First-principles data

Calculations on orthorhombic La-Mg-Cu compound LaMgCu5 (Pnma) with DFT (r2SCAN) yield a density of states at the Fermi energy of 0.41 per eV per atom.
Calculations on ScNi9Zn2 (P4/mmm) with DFT (r2SCAN) yield a density of states at the Fermi energy of 0.68 per eV per atom.
Calculations on MnSe2 (R-3m) with r2SCAN+rVV10 yield a density of states at the Fermi energy of 0.25 per eV per atom.
With DFT (r2SCAN), we obtain for tetragonal Fe-Rh compound Fe3Rh (P4/mmm) a density of states at the Fermi energy of 0.31 per eV per atom.
With r2SCAN+rVV10, we obtain for cubic Au-Bi compound AuBi (Fm-3m) a density of states at the Fermi energy of 0.46 per eV per atom.
With DFT (r2SCAN), we obtain for tetragonal Zr-V-Rh compound ZrVRh6 (P4/mmm) a density of states at the Fermi energy of 0.61 per eV per atom.
With DFT (r2SCAN), we obtain for Ba3Pd2Ga4 (P-6m2) a density of states at the Fermi energy of 0.62 per eV per atom.
Calculations on monoclinic Ba-Sr-Ca compound Ba7Sr4Ca (C2/m) with DFT (r2SCAN) yield a density of states at the Fermi energy of 0.88 per eV per atom.
With DFT (r2SCAN), we obtain for monoclinic Ag3ClF5 (C2/m) a density of states at the Fermi energy of 0.22 per eV per atom.
With DFT (r2SCAN), we obtain for cubic La-Rh-Sn compound La3Rh4Sn13 (Pm-3n) a density of states at the Fermi energy of 0.30 per eV per atom.
Calculations on monoclinic potassium copper chromium chloride K3Cu2CrCl9 (C2/m) with r2SCAN+U yield a density of states at the Fermi energy of 0.055 per eV per atom.
With DFT (r2SCAN), we obtain for monoclinic magnesium scandium nitride MgSc5N6 (C2/m) a density of states at the Fermi energy of 0.26 per eV per atom.